Computed values

## trigonal Sc2S2Se (#164)
PET-OMat-S+D3(BJ) (machine-learned potential) results
formation energy per atom: -1.5 eV per atom

## hexagonal W2S3Se (#187), ordering with P-6m2 symmetry, 20% of pairs unlike
LDA results
remark: doubtful: it includes the strain energy of another functional's geometry
formation energy per atom: -0.9 eV per atom